First-principles data

Formula  Space group  Functional  Magnetic moment per atom [μB per atom]
MnZnSe$_2$  P3m1, #156  BLYP  1.25
CuCo  P$\bar{3}$m1, #164  PBEsol  0.00